First-principles data

Task: estimate the PET-MAD-S 1.6+D3(BJ) (machine-learned potential) result for ZnGa2SnN4 (No. 121).
Answer: mean atomic volume 12 Å3/atom

Q: What does vdW-DF2 give for Sr2ZnAl (No. 160)?
A: The formation energy from the elements is -0.3 eV/atom.

Q: What does DFT-r2SCAN give for Sn3Se2I2 (No. 12) (remark: doubtful: it includes the strain energy of another functional's geometry)?
A: The formation energy from the elements is -0.5 eV/atom.

Q: What does DFT-r2SCAN give for Y2Ir2In (No. 71)?
A: The a is 4.380 Å, the length of lattice vector b is 5.893 Å, the c-axis length is 8.320 Å, the ρ_calc is 10.47 g/cm3, the average nearest-neighbor distance is 2.764 Å and the minimum first-shell coordination distance d_min of Ir is 2.568 Å.

Q: What does vdW-DF-C09 give for Rb6Au4BrCl (No. 139)?
A: The mean atomic volume is 31 Å3/atom.

Task: estimate the MACE-MPA-0 (machine-learned potential) result for ScAuS2 (No. 160).
Answer: stiffness matrix element C44 16.73 GPa, isotropic Poisson ratio (VRH) 0.392, longitudinal sound velocity v_l (polycrystalline) 4.315 km/s, transverse acoustic velocity v_T in polycrystalline form 1.820 km/s and Debye temperature from elastic wave velocities 221.6 K

Task: estimate the MACE-MPA-0 (machine-learned potential) result for HfSnO4 (C2/c) (+0.75% biaxial strain in the (100) plane).
Answer: strain-induced change in total energy 1.439 meV/atom and half-trace of the in-plane stress tensor (compression negative) 2.633 GPa

Task: estimate the DFT-PBEsol result for TaRhCu2 (No. 139) (remark: without LO-TO splitting).
Answer: highest optical phonon frequency at Γ 238 cm^-1

Task: estimate the DFT-PBEsol result for NbIrSn (F-43m) (+0.8% biaxial strain in the (001) plane).
Answer: mean atomic volume 20 Å3/atom

Measurements on unstrained Pd (Fm-3m) find a resistivity of 10.8 μΩ cm (293 K).
Task: estimate the DFT-r2SCAN result for fcc Pd (-0.75% biaxial strain in the (111) plane).
Answer: room-temperature resistivity 9 uOhm cm

Task: estimate the GAM result for Ba3PdO4 (No. 139).
Answer: mean atomic volume 19 Å3/atom

Task: estimate the DFT-PBEsol result for LaCrSi2 (No. 63) (remark: not the ground state).
Answer: lowest Γ-point phonon frequency excluding acoustic modes (imaginary reported as negative) 88.76 cm^-1

Task: estimate the DFT-r2SCAN result for Hg2Zn3S3Te2 (R3m) (remark: without LO-TO splitting).
Answer: highest optical phonon frequency at Γ 322 cm^-1

Q: What does MS-B86bl give for Pd2ZnAl (No. 123)?
A: The electronic density of states near the Fermi level (within about 0.2 eV) is 0.362 states/eV per atom and the Fermi-surface average of v_F is 8.115 10⁵ m/s.

Q: What does AK13 give for Na2Rb2SSe (No. 99)?
A: The mean high-frequency relative permittivity is 2.723 and the static refractive index n(0) averaged over directions is 1.650.

Q: What does AM05 give for CdZnGe (No. 63) (remark: doubtful: the cell's symmetry or starting geometry may have kept it from a lower structure; without LO-TO splitting)?
A: The highest optical phonon frequency at Γ is 228 cm^-1.

Task: estimate the DFT-r2SCAN result for Sn4SSe2Te (No. 65) (on the lattice of Pb4SSe2Te).
Answer: lowest Γ-point phonon frequency excluding acoustic modes (imaginary reported as negative) -96.52 cm^-1

Q: What does DFT-PBEsol give for Ca4PTe2Cl (I4/mmm)?
A: The conduction-band effective mass is 0.34 m_0.

Q: What does r2SCAN0 give for Mg3ZnO4 (Pmmm)?
A: The calculated direct gap E_g,dir is 6.641 eV.

Task: estimate the r2SCAN+SOC result for LaRuGeSi2 (No. 42).
Answer: mean atomic volume 19 Å3/atom

Task: estimate the TPSS result for Cd2Hg2SeS3 (C2) (remark: doubtful: it includes the strain energy of another functional's geometry).
Answer: formation energy from the elements -0.4 eV/atom

Q: What does BEEF-vdW give for Ca3La3Rh3PdPt2 (C2)?
A: The electronic density of states near the Fermi level (within about 0.4 eV) is 0.396 states/eV per atom and the alloy formation enthalpy from the Amm2 parent compounds CaLaRhPt and CaLaRhPd is -1.485 meV/atom.

Task: estimate the DFT-HSE06 result for Sr2Au2CoO2S2 (No. 139).
Answer: magnetization M 0.3 μ_B/atom

Task: estimate the DFT-HSE06 result for PdPt2Al3 (No. 123).
Answer: mean atomic volume 14 Å3/atom